Computed values

[DFT-r2SCAN] Ca5B3N6 [#229]: K0 = 96 GPa
[DFT-r2SCAN] barium niobium oxide Ba3Nb16O23 [#65], Cl interstitial (Cl_i): relaxation volume of one Cl interstitial = 19.4 Å³, Δμ_tot of the cell upon incorporation of a single Cl atom = 0.00 Bohr magnetons
[the study of doping limits (r2SCAN, against HSE06's band edges)] ordered Mg0.25Zn0.75O [#8]: n-type dopability limit below the conduction-band minimum (CBM) = -1.53 eV, p-type pinning energy relative to the VBM = 0.25 eV
[HSE06 with spin-orbit coupling where it matters, over all directions] radium indium oxide Ra4In6O13 [#45]: conduction-band effective mass = 0.26 m₀